First-principles data

Formula; Symmetry; System; Functional; Remark; Result
FeNa2Br4; Cmmm; parallel spins; r2SCAN; -; average volume per atom 28 Å^3/atom
Tl2TeO4; I4/mmm; -; LMBJ; -; harmonic average of the effective mass of holes over crystal directions 0.907 m_e
MnTa4; I4/m; -; HSE06; -; calculated band gap E_g 0.0 eV
Pt6CoCr; P4mm; -1% equibiaxial strain in (001); PET-OMat-S (machine-learned potential); -; "strain energy 2.321 meV atom⁻¹; average in-plane normal stress (+ tensile, − compressive) -2.590 GPa"
Ca3WO6; P21/c; -; PBEsol; -; conduction-band effective mass 1.09 m_e
Ag2ScNaCl6; R3; at p = 6 GPa; PBEsol; doubtful; harmonic average of the effective mass of holes over crystal directions 2.489 m_e
Al3Sc2P3S3; Pmm2; -; r2SCAN; -; conduction-band effective mass 1.39 m_e
Ag2Mg3P2S; P4/mmm; -; SCAN; -; density of states within about 0.2 eV of the Fermi energy 0.345 states/eV per atom
Ru3PdCo4; P-6m2; -; MACE-MPA-0 (machine-learned potential); not the ground state; average volume per atom 13 Å^3/atom
MnCa2S3; C2/m; at p = 2 GPa; PBEsol; -; "length of lattice vector a 6.649 Å; cell parameter along the b axis 3.821 Å; c-axis lattice parameter 9.267 Å; mass per unit volume 3.262 g/cm3; mean nearest-neighbour (NN) spacing 2.664 Å; shortest center-to-vertex distance in the Ca coordination polyhedron 2.756 Å"
OsO4; I-42m; at 2 GPa; r²SCAN+D3(BJ); -; conduction-band effective mass 1.72 m_e
y-Y2Si2O7; -; -; HSE06; -; calculated lowest direct bandgap 7.186 eV